Calculated properties

Calculations on orthorhombic KRbC2O2 (Cmcm) with DFT-HSE06 (remark: doubtful: the cell and its end members may not have kept one structure) yield a mixing enthalpy with respect to I4/mmm KCO and I4/mmm RbCO of 5.366 meV/atom.